First-principles data

Pd solute at the Σ3 (112)[1-10] STGB in fcc Rh, Rh substitutional site, 1.4 Å off the boundary plane, 1 solute/0.71 nm² | r2SCAN (remark: this method missed its lab check) | solute segregation energy, referenced to a substitutional site in bulk Rh (negative values favour segregation): -0.01 eV